Simulation summary

With PET-MAD-S 1.6 (machine-learned potential), we obtain for TaSeS [#6] (remark: doubtful: it includes the strain energy of another functional's geometry) a mixing enthalpy with respect to R3m TaSe2 and R3m TaS2 of -1.070 meV per atom.